Crystal; Symmetry; System; Method; Result
CaZnAs; C2/m, #12; (010)-oriented surface, 10.5 Å film; HSE06 hybrid DFT; valence band maximum below the vacuum level 3.62 eV
GaS; C2/m; sheet, 3 layers; rVV10; CBM effective mass 0.27 m₀
MnSe; I4̄m2, #119; neutral interstitial Se, 32-atom cell; PBEsol+DMFT; "long-time d-shell moment in the paramagnet (maximum over sites) 4.761 Bohr magnetons; largest instantaneous d-shell magnetic moment 4.786 Bohr magnetons"
CsMg4P2As; P4/mmm; Si substituting for As, 1 in 4; r2SCAN meta-GGA; "M_tot per cell 0.999 Bohr magnetons; largest local magnetic moment (spin contribution) 0.120 Bohr magnetons"